Calculated properties

potassium gallium hydride (KGaH₄) (space group F-43m, No. 216) / HISS / calculated lowest direct bandgap 6.636 eV